Simulation summary

Y3PtIn3Sn2 (space group P-62m) by rev-vdW-DF2 (remark: doubtful: it includes the strain energy of another functional's geometry) -> formation energy -0.68 eV atom⁻¹
Al5Co4Nb (space group P4/mmm, No. 123) by MACE-MPA-0 (machine-learned potential) -> formation energy -0.55 eV atom⁻¹
CsRbI2Cl12 (space group R-3m) by HSE06 -> formation energy -0.61 eV atom⁻¹
AlIn2GaSe2S2 (space group Cm) by rev-vdW-DF2 -> formation energy -0.62 eV atom⁻¹